DFT results

r2SCAN shifted to the HSE06 gap gives AgBiCdF6 (P-6) a direct absorption onset at α = 1 μm⁻¹ of 5.18 eV, a calculated absorption onset energy minus bandgap of 0.23 eV, a direct absorption onset at α = 10 μm⁻¹ of 6.39 eV, an α_dir(589 nm) of 0.00 per μm and an ideal solar cell efficiency η (thickness L = 0.5 μm, direct absorption) of 0.0 %.

DFT-r2SCAN gives EuC₁₀ (Im3̄) a local magnetic moment on Eu of 6.86 μ_B.

DFT-r2SCAN predicts that YSc4Rh2 (P21/m) has a zz component of the Y electric-field-gradient tensor in its principal axis system of -4.58 ×10²¹ V/m² and a η of the EFG at Y of 0.47.

DFT-r2SCAN predicts that Zn₆AuTi₂ (Cmmm) has a ρλ along the worst axis of 33.3 ×10⁻¹⁶ Ω m².